DFT results

compound & symmetry & case & theory & relative coherence contribution to the lattice thermal conductivity at 300 K (BTE, r2SCAN, one element's mass changed) [%] & four-phonon contribution to the total scattering rate of heat-carrying phonons at 300 K with one element's mass modified (BTE, r2SCAN) [%] & Λ$_{50}$ at 300 K (phonon BTE, r2SCAN, mass of one element changed) [nm] & lattice thermal conductivity along the a axis at 300 K from the Boltzmann transport equation in r2SCAN with the atomic mass of one element changed [W/m·K] & b-axis lattice thermal conductivity at 300 K (BTE, r2SCAN) with the atomic mass of one element changed [W/m·K] & κ$_{L}$ along c at 300 K (r2SCAN BTE, mass of one atomic species changed) [W/m·K] \\
\hline
orthorhombic Sr$_{2}$Bi$_{2}$O$_{5}$ & Pnma, orthorhombic & temperature: 300, mass of: Bi, mass: 72.6 & Boltzmann equation in r2SCAN, with Bi's mass set to 72.6 & 10.00 & 6.0 & 37.7 & 4.20 & 1.85 & 3.64 \\
rhombohedral ordered Ga$_{0.75}$Al$_{1.25}$O$_{3}$ & R3, rhombohedral & temperature: 300, mass of: Ga, mass: 27.0 & Boltzmann equation in r2SCAN, with Ga's mass set to 27 & 5.31 & 3.1 & 45.0 & 20.26 & 20.26 & 23.42 \\
orthorhombic GeS (germanium(II) sulfide) & Cmc2$_{1}$, orthorhombic & temperature: 300, mass of: Ge, mass: 32.1 & Boltzmann equation in r2SCAN+D4, with Ge's mass set to 32.1 & 0.87 & 6.1 & 28.6 & 17.17 & 3.00 & 7.44 \\
Au3NbTe4 & P-43m & temperature: 300, mass of: Nb, mass: 180.9 & Boltzmann equation in r2SCAN+rVV10, with Nb's mass set to 180.9 & 1.75 & 19.8 & 145.8 & 2.47 & 2.47 & 2.47 \\
orthorhombic ZnGeN$_{2}$ (zinc germanium dinitride) & Pmc2$_{1}$, orthorhombic & temperature: 300, grain: 20, mass of: Ge, mass: 118.7 & Boltzmann equation in r2SCAN, with Ge's mass set to 118.7 & 0.00 & 4.0 & 365.4 & 86.90 & 59.86 & 77.94 \\
hexagonal KBeH$_{3}$ & P6$_{3}$/mmc, hexagonal & temperature: 300, mass of: Be, mass: 24.3 & Boltzmann equation in r2SCAN, with Be's mass set to 24.3 & 4.00 & 25.0 & 9.4 & 4.16 & 4.16 & 15.72 \\
rhombohedral ordered Ga$_{0.5}$Al$_{0.5}$BO$_{3}$ & R$\bar{3}$, rhombohedral & temperature: 300, grain: 20, mass of: Ga, mass: 45.0 & Boltzmann equation in r2SCAN, with Ga's mass set to 45 & 1.39 & 3.2 & 37.8 & 26.35 & 26.35 & 24.62 \\
3R-copper(I) gallium oxide & - & temperature: 300, mass of: Cu, mass: 7.0 & Boltzmann equation in r2SCAN, with Cu's mass set to 7 & 0.64 & 5.7 & 163.6 & 29.42 & 29.42 & 42.02 \\
tetragonal SrLa$_{2}$Al$_{2}$O$_{7}$ & I4mm, tetragonal & temperature: 300, mass of: Sr, mass: 138.9 & Boltzmann equation in r2SCAN, with Sr's mass set to 138.9 & 7.43 & 7.3 & 29.6 & 9.47 & 9.47 & 5.46 \\
tetragonal ZnGe$_{3}$Si$_{4}$As$_{2}$ & I$\bar{4}$m2, tetragonal & temperature: 300, mass of: Si, mass: 72.6 & Boltzmann equation in r2SCAN, with Si's mass set to 72.6 & 0.54 & 8.3 & 183.7 & 36.79 & 36.79 & 20.64 \\
CuGaSe2 & P-4m2 & temperature: 300, mass of: Ga, mass: 27.0 & Boltzmann equation in r2SCAN, with Ga's mass set to 27 & 1.00 & 16.0 & 94.8 & 10.61 & 10.61 & 7.43 \\
orthorhombic lutetium orthoaluminate & - & temperature: 300, mass of: Lu, mass: 157.2 & Boltzmann equation in r2SCAN, with Lu's mass set to 157.2 & 4.56 & 5.0 & 89.3 & 10.50 & 11.95 & 11.57 \\
orthorhombic Be$_{3}$WN$_{4}$ & Pmn2$_{1}$, orthorhombic & temperature: 300, mass of: Be, mass: 65.4 & Boltzmann equation in r2SCAN, with Be's mass set to 65.4 & 1.23 & 6.1 & 77.8 & 23.03 & 21.35 & 22.67 \\
tetragonal ReAlSi & I4mm, tetragonal & temperature: 300, mass of: Re, mass: 300.0 & Boltzmann equation in r2SCAN, with Re's mass set to 300 & 0.35 & 2.1 & 105.4 & 23.41 & 23.41 & 22.37 \\
monoclinic GaAlS$_{3}$ & Cc, monoclinic & temperature: 300, mass of: Ga, mass: 178.5 & Boltzmann equation in r2SCAN, with Ga's mass set to 178.5 & 0.81 & 8.0 & 198.1 & 7.52 & 6.56 & 10.69 \\
tetragonal Cu$_{2}$BeSiS$_{4}$ & I$\bar{4}$, tetragonal & temperature: 300, mass of: Cu, mass: 7.0 & Boltzmann equation in r2SCAN, with Cu's mass set to 7 & 0.24 & 10.7 & 237.3 & 41.59 & 41.59 & 45.75 \\
Sr2PrY2As4Br & R-3m & temperature: 300, mass of: Y, mass: 167.0 & Boltzmann equation in r2SCAN+rVV10, with Y's mass set to 167 & 2.90 & 12.6 & 23.1 & 5.05 & 5.05 & 1.97 \\